[Boltzmann equation in the hybrid HSE06] MnWO4 (space group P2/c), temperature: 300 (remark: without scattering by spins): mean lattice thermal conductivity at 300 K by the Boltzmann equation in HSE06 = 4.40 W/(m K), lattice thermal conductivity in its worst direction at 300 K by the Boltzmann equation in HSE06 = 2.71 W/(m K), ratio of the best direction's lattice thermal conductivity to the worst's at 300 K by the Boltzmann equation in HSE06 = 2.37
[DFT-PBEsol] ScIrSi (space group Pnma): phonon-limited resistivity at 300 K along the best direction, with spin-orbit coupling = 65.62 μΩ cm, ratio of the highest to the lowest resistivity by direction, with spin-orbit coupling = 1.93, phonon-limited resistivity at 77 K by Ziman's formula, with spin-orbit coupling = 10.51 μΩ cm, rise of the phonon-limited resistivity with temperature at 300 K, with spin-orbit coupling = 0.383 % per K, Drude lifetime of the electrons at 300 K, with spin-orbit coupling = 17.5 fs, plasma energy in PBEsol, with spin-orbit coupling = 1.88 eV